DFT results

trigonal AlYLa2O6 [P3m1]; PBE; calculated direct band gap 2.659 eV
In2GaAlO6 [Cm]; HSE06@PBE; calculated direct band gap 3.498 eV